According to r2SCAN+D4, Ba₂BeN₂ [#139] (remark: doubtful) has a total (electronic + ionic) dielectric constant of 34.2.